First-principles data

| Formula | Space group | Case | Functional | Remark | Maximum zone-center phonon frequency (no LO-TO splitting) [cm^-1] |
|---|---|---|---|---|---|
| PbSiC | Imm2, no. 44 | - | r²SCAN | doubtful: the k-mesh, or the interpolation on it, may be too coarse; without LO-TO splitting | 648 |
| Bi2Mn2Ca | P2_1/m, no. 11 | - | r²SCAN | not the ground state; doubtful; without LO-TO splitting | 201 |
| Ti4S5Te3 | P3m1 | on the lattice of Sn4S5Te3 | rVV10 | without LO-TO splitting | 281 |
| AlGaB2P4 | Pm, no. 6 | -2.4% biaxial strain in the (100) plane | r²SCAN | without LO-TO splitting | 753 |
| Ga2SbS4 | I4/m, no. 87 | - | PET-OMAD-S (machine-learned potential) | without LO-TO splitting | 386 |
| Ge5Si3 | Cm, no. 8 | -2% biaxial strain in the (010) plane | GGA-PBEsol | without LO-TO splitting | 419 |
| La2B2O4SeS | Cm, no. 8 | - | SevenNet-0 (machine-learned potential) | without LO-TO splitting | 1439 |
| Li2Rb3I5 | Imm2, no. 44 | on the lattice of Cs3Li2I5 | r²SCAN | without LO-TO splitting | 286 |